DFT results

Formula & Space group & Method & Formation energy [eV/atom] \\
\hline
hexagonal copper germanide & P6$_3$/mmc & r2SCAN & 0.02 \\
tetragonal W$_4$CrFePtCu & I4/mmm & r2SCAN & 0.10 \\
triclinic Ag$_2$Cu$_2$O$_2$(SeO$_3$) & P-1 & r2SCAN+rVV10 & -0.57 \\
orthorhombic CaSnO$_2$(C$_2$O$_4$) & Cmmm & r2SCAN & -1.78 \\
orthorhombic Rh$_3$RuO$_8$ & Immm & r2SCAN & -1.04 \\
tetragonal Sm$_5$Co$_7$BH$_9$ & P4/nmm & r2SCAN & -0.49 \\
La4AsO2 & Cmcm & r2SCAN+rVV10 & -2.22 \\
orthorhombic Fe$_6$GaAl$_5$ & Cmmm & r2SCAN & -0.23 \\
monoclinic CaMnHf$_2$Se$_6$ & C2/m & r2SCAN+rVV10 & -1.54 \\
monoclinic Fe$_2$CuAuP$_2$ & Cm & r2SCAN+rVV10 & -0.20 \\
La3Ru7 & P321 & r2SCAN & -0.08 \\
tetragonal BaVO$_3$ & I4/mcm & r2SCAN+U & -2.88 \\